{"compound": "ScPdPt", "space_group": "Cmcm", "method": "r2SCAN", "resistivity times mean free path along worst axis [×10⁻¹⁶ Ω m²]": 16.3}
{"compound": "ScMn6P4", "space_group": "P-6m2", "method": "r2SCAN", "resistivity times mean free path along worst axis [×10⁻¹⁶ Ω m²]": 39.4}
{"compound": "Y2RuAg", "space_group": "P4/mmm", "method": "r2SCAN", "resistivity times mean free path along worst axis [×10⁻¹⁶ Ω m²]": 17.2}
{"compound": "IrAl6Ge2", "space_group": "P-62m", "method": "r2SCAN", "resistivity times mean free path along worst axis [×10⁻¹⁶ Ω m²]": 29.2}